First-principles data

| Formula | Symmetry | Case | Method | Remark | Result | observed |
|---|---|---|---|---|---|---|
| moissanite-6H (silicon carbide) | - | (0001) in-plane biaxial strain of +1% | DFT-PBE | - | orientationally averaged effective hole mass (harmonic average) 0.610 m0; E<sub>strained</sub> − E<sub>unstrained</sub> 3.657 meV per atom; mean in-plane stress σ<sub>∥</sub> (positive = tensile) 5.548 GPa | unstrained SiC (6H, P63mc): hole mass = 1 m_e (single overall value) |
| monoclinic InAl<sub>5</sub>N<sub>6</sub> | Cm, monoclinic | (100) in-plane biaxial strain of +2.4% | DFT-r2SCAN | doubtful | orientationally averaged effective hole mass (harmonic average) 1.154 m0 | - |
| InScO3 | R3c | at 20 GPa | DFT (LDA) | doubtful | orientationally averaged effective hole mass (harmonic average) 1.912 m0 | - |
| BaSrTi2O6 | P4/mmm | -1% uniaxial strain along [001] | DFT-PBE | doubtful | orientationally averaged effective hole mass (harmonic average) 1.199 m0 | - |
| rhombohedral CdInAlO<sub>4</sub> | R3m, rhombohedral | - | DFT-PBEsol | - | orientationally averaged effective hole mass (harmonic average) 2.452 m0 | - |
| tetragonal Pb<sub>2</sub>HfTiO<sub>6</sub> | P4mm, tetragonal | - | DFT-r2SCAN | - | orientationally averaged effective hole mass (harmonic average) 0.540 m0 | - |
| rhombohedral MoAsF | R3m, rhombohedral | - | PBE+D3(BJ) | doubtful | orientationally averaged effective hole mass (harmonic average) 1.778 m0 | - |
| hexagonal Lu<sub>2</sub>GaScS<sub>6</sub> | P-6m2, hexagonal | - | DFT (LDA) | - | orientationally averaged effective hole mass (harmonic average) 0.274 m0 | - |
| trigonal CSiO<sub>4</sub> | P-3m1, trigonal | - | DFT-r2SCAN | doubtful | orientationally averaged effective hole mass (harmonic average) 1.279 m0 | - |
| trigonal Sn<sub>4</sub>PtS<sub>10</sub> | P-3m1, trigonal | - | rev-vdW-DF2 | - | orientationally averaged effective hole mass (harmonic average) 2.084 m0 | - |
| rhombohedral K<sub>2</sub>TaNbO<sub>6</sub> | R3m, rhombohedral | at 6 gigapascals | DFT-PBEsol | doubtful | orientationally averaged effective hole mass (harmonic average) 1.419 m0 | - |
| tetragonal yttrium tantalate | P-4m2, tetragonal | - | DFT-PBEsol | - | orientationally averaged effective hole mass (harmonic average) 1.335 m0 | - |
| rhombohedral Sn<sub>4</sub>PbSTe<sub>4</sub> | R3m, rhombohedral | - | DFT-r2SCAN | - | orientationally averaged effective hole mass (harmonic average) 0.159 m0 | - |
| ZrSiO4 | Cmmm | on the lattice of ZrGeO4 | DFT-r2SCAN | - | orientationally averaged effective hole mass (harmonic average) 1.781 m0 | - |
| monoclinic Ga<sub>2</sub>Al<sub>2</sub>GeO<sub>8</sub> | C2/m, monoclinic | uniaxial [010] strain of +0.5% | r2SCAN+rVV10 | - | orientationally averaged effective hole mass (harmonic average) 2.908 m0 | - |
| ferroelectric LN | - | - | r2SCAN+D3(BJ) | - | orientationally averaged effective hole mass (harmonic average) 1.937 m0 | - |
| monoclinic ScLuTa<sub>2</sub>O<sub>8</sub> | P2, monoclinic | uniaxial [001] strain of +3% | DFT-PBEsol | - | orientationally averaged effective hole mass (harmonic average) 2.529 m0 | - |
| rhombohedral GaAlSb<sub>2</sub> | R3m, rhombohedral | uniaxially strained by -4.5% along [11-20], zero transverse strain | DFT-PBE | doubtful | orientationally averaged effective hole mass (harmonic average) 0.107 m0 | - |
| rhombohedral Cs<sub>6</sub>OCl<sub>4</sub> | R-3c, rhombohedral | uniaxial [0001] strain of +2% | DFT-PBEsol | doubtful | orientationally averaged effective hole mass (harmonic average) 5.374 m0 | - |
| orthorhombic scandium niobate | Cmmm, orthorhombic | shear strain of +2.25% between the [001] and [100] directions | DFT-PBEsol | - | orientationally averaged effective hole mass (harmonic average) 2.149 m0; E<sub>strained</sub> − E<sub>unstrained</sub> 2.246 meV per atom; τ 2.673 GPa | - |
| tetragonal Sr<sub>2</sub>ZrTiO<sub>6</sub> | I4/m, tetragonal | - | DFT-PBE | doubtful | orientationally averaged effective hole mass (harmonic average) 1.909 m0 | - |
| orthorhombic SnGeSi<sub>2</sub>O<sub>8</sub> | Imm2, orthorhombic | uniaxially strained by +1.5% along [010], zero transverse strain | rSCAN | - | orientationally averaged effective hole mass (harmonic average) 1.411 m0 | - |
| zincblende aluminum arsenide | F-43m, cubic | uniaxial [001] strain of +2.4% | SCAN | - | orientationally averaged effective hole mass (harmonic average) 0.262 m0; E<sub>strained</sub> − E<sub>unstrained</sub> 3.416 meV per atom; uniaxial stress (tension positive) 2.035 GPa | - |
| rhombohedral scandium aluminate | R3m, rhombohedral | - | DFT-r2SCAN | - | orientationally averaged effective hole mass (harmonic average) 1.023 m0 | - |